{"formula": "monoclinic WSTe", "sg": "No. 6", "xc": "optB88-vdW", "computed band gap [eV]": 0.69}
{"formula": "monoclinic Hf5ZrCo2", "sg": "No. 8", "xc": "DFT-HSE06", "computed band gap [eV]": 0.00}
{"formula": "Li2SnF6", "sg": "P42/mnm", "case": "(001) surface, 18.4 Å film", "xc": "DFT-HSE06", "computed band gap [eV]": 7.75}
{"formula": "tetragonal Mn4CoAl5(110)", "sg": "No. 123", "case": "7.8 Å thick", "xc": "DFT-HSE06", "computed band gap [eV]": 0.00}